compound  symmetry  system  theory  remark  electron work function [eV]
Ba2Cu6P3(10-10) surface  #189  13.3 Å film  r²SCAN  -  2.5
MgScGa(001) surface  #62  8.3 Å film  BEEF-vdW  -  4.1
Zr3N2(11-20) surface  #160  9.6 Å film  HSE  -  3.2
Ru3Ir2NiAl2  -  (110) film, about 8 Å thick (on the ordered crystal's own axes), with Cu for the outermost Al  HSE03  -  5.0
Cr2Rh5  -  slab cut parallel to the (001) plane, about 10 Å thick ({11-23} on the underlying hexagonal axes)  GGA-PBEsol  -  4.6
Ta2NbSiC4(11-20) surface  #156  6.6 Å film  SOGGA  -  4.0
TaPd2Cu(100) surface  #139  3.8 Å film  rev-vdW-DF2  -  5.1
SrMg2Ir2  -  slab cut parallel to the (100) plane, about 11 Å thick (on the ordered crystal's own axes), with Co for the outermost Ir  HISS  doubtful: this k-mesh is coarse for a metal  3.4
Ti2Ni  -  (101) film, about 14 Å thick ({310} on the underlying cubic axes), with Zr for the outermost Ti  DFT-LDA  -  2.8
MnAl2Ge  Cmcm  (001) surface, 7.9 Å film  r²SCAN  doubtful  3.4
ZrVSnSe6  #8  nanosheet, 2 layers  HSE06+D3(BJ)  doubtful: the cells may be in different spin or electronic states, so their differences needn't come from the stated change  6.0
BaCa4Zn(110) surface  #123  10.8 Å film  r²SCAN+SOC  -  2.7
CaCu2Al(11-20) surface  #160  6.3 Å film  HSE12s  -  3.5
Zr3MnAl3Si2(10-10) surface  #189  22.7 Å film  r²SCAN  -  3.6
Au3In4Sb2  Immm  (010) surface, 9.4 Å film  HISS  -  4.6
BaAg2Zn2  I4/mmm  (100) surface, 4.7 Å film  r²SCAN  -  3.2
WCuAl(0001) surface  #151  8.5 Å film  DFT-LDA  -  4.6
LaY4Ag(110) surface  #123  10.1 Å film  HSE  -  2.8
ZrMo4  -  slab cut parallel to the (100) plane, about 7 Å thick ({210} on the underlying cubic axes), with W for the outermost Mo  GGA-PBEsol  -  4.5
La5Ag4(010) surface  #12  8.0 Å film  GGA-PBEsol  -  3.0
MoPt(101) surface  #123  11.3 Å film  BEEF-vdW  -  5.2
CaPd2Zn2(100) surface  #139  8.2 Å film  r²SCAN+D3(BJ)-ATM  -  3.7
CaAs2(001) surface  #62  10.4 Å film  r²SCAN+D3(BJ)+SOC  -  3.5
BaSr2FeO5(010) surface  #71  11.7 Å film  DFT-LDA  doubtful  3.5